DFT results

crystal, case, theory, remark, pKa value at 25 °C, standard Gibbs free energy of reaction at 25 °C [kJ mol⁻¹]
dissociation of [Co(C3H4N2)(H2O)5]³⁺ into [Co(C3H4N2)(OH)(H2O)4]²⁺ and H⁺ in water, "ligand, in any protonation state: imidazole", ωB97M-V/SMD//B3LYP-D4 with no outer waters and a literature proton hydration energy, this method missed its lab check; the method's mean absolute error on like measurements is 4.1 log units; a species may have a lower form, -5.4, -30.6